Calculated properties

Q: What does rev-vdW-DF2 give for the formation of Si* and Me-amd* from SiN(C(CH3)(NCH3))(CH3)* on the (10-15) facet of Ru (Me-amd: N,N'-dimethylacetamidinate)?
A: The N-Si separation at the saddle point for the dissociating bond is 2.42 angstrom, the ν_imag of the transition state (magnitude, slab frozen) is 124 cm^-1, the total net Bader charge of the adsorbed species in the TS geometry is 0.13 e and the zero-point energy correction to the forward activation energy is -0.05 eV.

Q: What does rev-vdW-DF2 give for the elementary step SiHN(CH3)2* → N(CH3)2* + SiH* on Si-terminated PtSi(011) (b < a < c setting)?
A: The N-Si separation at the saddle point for the dissociating bond is 2.73 angstrom, the ν_imag of the transition state (magnitude, slab frozen) is 91 cm^-1, the total net Bader charge of the adsorbed species in the TS geometry is -0.03 e and the zero-point energy correction to the forward activation energy is -0.05 eV.

Task: estimate the rev-vdW-DF2 result for SiI2N(CH3)2* → N(CH3)2* + SiI2* on the Si-terminated C49-TiSi2(021) surface (a < c < b) (remark: the saddle has no imaginary mode on a rigid slab; further bonds break past the saddle).
Answer: N-Si separation at the saddle point for the dissociating bond 3.07 angstrom, total net Bader charge of the adsorbed species in the TS geometry -1.14 e and zero-point energy correction to the forward activation energy -0.04 eV

Task: estimate the rev-vdW-DF2 result for the reaction SiH3N(CH3)2* → N(CH3)2* + SiH3* on Si-terminated tetragonal MoSi2(112) precovered with 12.1 O per nm² (lateral cell area: 1.24 nm²) (remark: the layer has a lower arrangement that the search missed; the surface itself rearranges; may include a further rebuilding of the surface).
Answer: N-Si separation at the saddle point for the dissociating bond 2.29 angstrom, ν_imag of the transition state (magnitude, slab frozen) 122 cm^-1, total net Bader charge of the adsorbed species in the TS geometry -0.32 e and zero-point energy correction to the forward activation energy -0.06 eV

Q: What does rev-vdW-DF2 give for *SiBr2N(CH3)2 → *N(CH3)2 + *SiBr2 on the Si-terminated (112) facet of tetragonal-phase WSi2?
A: The N-Si separation at the saddle point for the dissociating bond is 2.69 angstrom, the ν_imag of the transition state (magnitude, slab frozen) is 27 cm^-1, the total net Bader charge of the adsorbed species in the TS geometry is -0.70 e and the zero-point energy correction to the forward activation energy is -0.05 eV.